At the DFT (r2SCAN) level, an H atom (neighbours Ga at 1.58 Å (which has 3 O), Zn at 2.24 Å (3 O); nearest O at 2.81 and 2.92 Å) at an O vacancy holding one H (charge -1; as H on metal; the missing O was bonded to 1 Ga and 2 Zn; nearest metals Ga at 1.8 Å, Zn at 2.3 Å, Zn at 2.7 Å, In at 3.1 Å and Ga at 3.8 Å) in amorphous InGaZnO4 of low density (4.75 g/cm³) (remark: such values missed their lab check, which had only other elements; a learned potential made the glass; metals trap two of the electrons, and in HSE06 such forms are almost never as stable as charge +1) shows a quadrupole coupling C_Q of ²H of 0.071 MHz and a field-gradient asymmetry η of 0.07.